Computed values

Calculations on Ir4P5N3 [P1] with LDA (remark: doubtful: the gap is so narrow that the bands may be inverted) yield a hole effective mass mh* harmonically averaged over directions of 0.292 m_0.